a-In-Ga-O (cation ratio In:Ga = 2:1), In atom (bonded to 5 O at 2.08 to 2.24 Å), non-defective cell, melt-quench realization 3 by HSE06 on r2SCAN geometries (remark: such values missed their lab check, which had only other elements; a learned potential made the glass) -> nuclear quadrupole interaction constant C_Q(¹¹⁵In) 160 MHz
a-In-Zn-O (cation ratio In:Zn = 5:1), In atom (bonded to 6 O at 2.12 to 2.26 Å), non-defective cell, melt-quench realization 7 by HSE06 on r2SCAN geometries (remark: such values missed their lab check, which had only other elements; a learned potential made the glass) -> nuclear quadrupole interaction constant C_Q(¹¹⁵In) -134 MHz
a-In-Zn-O (cation ratio In:Zn = 2:1), In atom (bonded to 6 O; 2.74 Å from the defect) at interstitial H (charge +1; as a hydroxyl; nearest metals Zn at 2.4 Å, Zn at 2.6 Å, In at 2.7 Å, In at 2.9 Å and In at 2.9 Å) by HSE06 on r2SCAN geometries (remark: such values missed their lab check, which had only other elements; a learned potential made the glass) -> nuclear quadrupole interaction constant C_Q(¹¹⁵In) 173 MHz
amorphous In-Ga-Zn oxide (In:Ga:Zn = 2:3:1), In atom (bonded to 5 O; 3.95 Å from the defect) at interstitial H (charge +1; as a hydroxyl; nearest metals Ga at 2.4 Å, Ga at 2.6 Å, In at 2.7 Å, Ga at 2.8 Å and Ga at 3.0 Å) by LAK on r2SCAN geometries (remark: such values missed their lab check, which had only other elements; a learned potential made the glass) -> nuclear quadrupole interaction constant C_Q(¹¹⁵In) 162 MHz
amorphous InGaZnO_x (In/Ga/Zn molar ratio 4/1/1), In atom (bonded to 5 O; 3.88 Å from the defect) at an O vacancy holding one H (charge -1; as H on metal; the missing O was bonded to 3 In and 1 Zn; nearest metals In at 1.9 Å, Zn at 2.2 Å, In at 2.3 Å, In at 2.5 Å and Ga at 3.2 Å) by DFT (r2SCAN) (remark: such values missed their lab check, which had only other elements; a learned potential made the glass; it may ionize in a larger cell; metals trap two of the electrons, and in HSE06 such forms are almost never as stable as charge +1) -> nuclear quadrupole interaction constant C_Q(¹¹⁵In) 183 MHz, ηQ 0.47
amorphous In-Ga-Zn oxide (In:Ga:Zn = 3:1:1), In atom (bonded to 6 O at 2.06 to 2.31 Å), defect-free, quenched sample 7 by HSE06 on r2SCAN geometries (remark: such values missed their lab check, which had only other elements; a learned potential made the glass) -> nuclear quadrupole interaction constant C_Q(¹¹⁵In) -148 MHz
amorphous InGaZnO_x (In/Ga/Zn molar ratio 3/2/1), In atom (bonded to 6 O; 3.75 Å from the defect) at interstitial H (charge -1; as H on metal; nearest metals In at 1.8 Å, In at 2.2 Å, Ga at 3.0 Å, Zn at 3.6 Å and In at 3.7 Å) by LAK on r2SCAN geometries (remark: such values missed their lab check, which had only other elements; a learned potential made the glass; usually not the lowest form at this charge; includes a lasting rearrangement of the glass) -> nuclear quadrupole interaction constant C_Q(¹¹⁵In) 292 MHz
amorphous InGaZnO_x (In/Ga/Zn molar ratio 5/1/6), In atom (bonded to 5 O and 1 H; to 5 O without the defect; 2.00 Å from the defect) at an O vacancy with one H 2.1 Å away (charge -1; as H on metal; the missing O was bonded to 2 In and 2 Zn; the metals nearest to the vacant site are In at 1.4 Å, Zn at 2.2 Å, Zn at 2.6 Å, Zn at 2.7 Å and In at 2.7 Å) by LAK on r2SCAN geometries (remark: such values missed their lab check, which had only other elements; a learned potential made the glass; the structure isn't a minimum in HSE06; it may ionize in a larger cell; metals trap two of the electrons, and in HSE06 such forms are almost never as stable as charge +1; the sign means little, as η is near 1) -> nuclear quadrupole interaction constant C_Q(¹¹⁵In) -104 MHz
amorphous In-Zn oxide (In:Zn = 1:1), In atom (bonded to 5 O; 3.09 Å from the defect) at interstitial H (charge -1; as H on metal; nearest metals In at 1.8 Å, Zn at 2.6 Å, In at 3.1 Å, Zn at 3.1 Å and Zn at 3.1 Å) by LAK on r2SCAN geometries (remark: such values missed their lab check, which had only other elements; a learned potential made the glass; usually not the lowest form at this charge) -> nuclear quadrupole interaction constant C_Q(¹¹⁵In) 213 MHz
amorphous In-Ga oxide (In:Ga = 3:1), In atom (bonded to 6 O and 1 H; to 6 O without the defect; 2.07 Å from the defect) at an O vacancy holding two H (charge +2; as one H on metal and a hydroxyl; the missing O was bonded to 3 In and 1 Ga; nearest metals In at 2.1 Å, Ga at 2.2 Å, In at 2.2 Å, In at 2.5 Å and In at 3.4 Å) by DFT (r2SCAN) (remark: such values missed their lab check, which had only other elements; a learned potential made the glass) -> nuclear quadrupole interaction constant C_Q(¹¹⁵In) -59 MHz, ηQ 0.68
amorphous form of In2O3, In atom (bonded to 5 O at 2.00 to 2.25 Å), non-defective cell, melt-quench realization 7 by HSE06 on r2SCAN geometries (remark: such values missed their lab check, which had only other elements; a learned potential made the glass; the sign means little, as η is near 1) -> nuclear quadrupole interaction constant C_Q(¹¹⁵In) 252 MHz